DyOs$_{2}$Si$_{2}$ in I4/mmm, no. 139 was studied in DFT (r2SCAN), where its mean interband ε2 from 800 to 2500 nm equals 25.

NpS$_{8}$Tl$_{3}$Tm$_{3}$ in R$\bar{3}$m, no. 166 was studied in r2SCAN+rVV10, where its electron effective mass equals 4.30 electron masses.

Cl$_{6}$KYZn in P$\bar{3}$1c, no. 163 was studied in r2SCAN+rVV10, where its electrons per atom (filled shells, K 3p) equals 6.0, its band centre from the valence band top (filled shells, K 3p) equals -10.83 eV, its electrons per atom (filled shells, Y 4d) equals 1.6, its electrons per atom (filled shells, Zn 3d) equals 10, its band centre from the valence band top (filled shells, Zn 3d) equals -4.53 eV and its electrons per atom (filled shells, Cl 3p) equals 5.6.

Within r2SCAN+rVV10 shifted to the HSE06 gap, As$_{4}$AtKO$_{6}$ in P6/mmm, no. 191 is found to have a refractive index at long wavelengths of 2.13, an electronic permittivity of 4.55, a refractive index at 589 nm of 2.23, a birefringence at long wavelengths of 0.167, a birefringence at 589 nm of 0.204 and a Abbe number of 15.

AlHf$_{5}$Pb$_{2}$ in I4/mcm, no. 140 was studied in DFT (r2SCAN), where its interband ε2 (0.5 eV) equals 65, its interband ε2 (0.75 eV) equals 47, its interband ε2 (1 eV) equals 27, its interband ε2 (1.25 eV) equals 24, its interband ε2 (1.5 eV) equals 22 and its interband ε2 (2 eV) equals 15.

Within DFT (r2SCAN), B$_{7}$RuTa$_{3}$ in Cmcm, no. 63 is found to have a calculated band gap with spin-orbit coupling of 0.00 eV.

Within DFT (r2SCAN), AlFeMnMoV in R3m, no. 160 is found to have a field gradient Vzz (V) of 0.91 ×10²¹ V/m², a field gradient's asymmetry (V) of 0.00, a quadrupole coupling size (V) of 1.15 MHz, a highest NQR line (V) of 0.246 MHz, a field gradient Vzz (Mo) of -0.43 ×10²¹ V/m² and a field gradient's asymmetry (Mo) of 0.00.

Within DFT (r2SCAN), CuMg14AlO16 in Pmmm is found to have a gap slope with pressure of 27.7 meV/GPa, a calculated gap slope with log volume of -4.64 eV and a hydrostatic bulk modulus of 168 GPa.

Within DFT (r2SCAN), Ag$_{4}$Al$_{2}$Mg in I4/mmm, no. 139 is found to have an interband ε2 (3 eV) of 10 and an interband ε2 (5 eV) of 3.0.

CuGe$_{2}$MgO$_{6}$ in C2/c, no. 15 was studied in r2SCAN+U, where its Curie Weiss temperature equals -3.1 K.

Within r2SCAN+U+rVV10, Cl$_{3}$MoSe in C2/c, no. 15 is found to have an elastic constant (C44) of 5.6 GPa, an elastic constant (C55) of 20.2 GPa, an elastic constant (C66) of 3.0 GPa, an elastic constant (C15) of -4.1 GPa, an elastic constant (C25) of -1.9 GPa and an elastic constant (C35) of -10.7 GPa.

Within DFT (r2SCAN), As$_{3}$Ca$_{3}$Y in P2$_{1}$3, no. 198 is found to have a formation energy of -1.50 eV per atom.

CsNaWS4 in P21/m was studied in r2SCAN+rVV10, where its nearest neighbours (W–S) equals 2.18 Å, its nearest neighbours (Na–S) equals 2.83 Å and its nearest neighbours (Cs–S) equals 3.40 Å.

BO$_{5}$SiY in P3$_{1}$21, no. 152 was studied in DFT (r2SCAN), where its electron effective mass equals 2.70 electron masses.

Within DFT (r2SCAN), Pt$_{3}$Sn$_{4}$Sr$_{2}$Zn in P$\bar{4}$m2, no. 115 is found to have a volume of 23.3 Å³ per atom.

NbMnRh14 in P4/mmm was studied in DFT (r2SCAN), where its volume equals 13.9 Å³ per atom.